Simulation summary

formula & symmetry & system & method & mean atomic volume [Å³ per atom] \\
\hline
NaLiSe & F-43m & (001) in-plane biaxial strain of -1.5% & DFT-PBE & 22.3 \\